Computed values

Hf4Te3SH4Br4 (R3m) | PET-OMat-S+D3(BJ) (machine-learned potential) | formation enthalpy: -1.14 eV per atom